Calculated properties

Within rev-vdW-DF2, the reaction Rh(acac)(cod)* → Rh(acac)* + cod* on Rh(111) precovered with 15.9 Zn per nm² (1.57 nm² cell, acac: acetylacetonate, cod: 1,5-cyclooctadiene) (remark: this method missed its lab check on clean surfaces' barriers; the clean surface's value is doubtful; only an estimate, as no saddle converged; it binds differently on the clean surface) is found to have a ΔE$_{TS}$ relative to the clean surface (gas-phase reference for both) of 1.79 eV.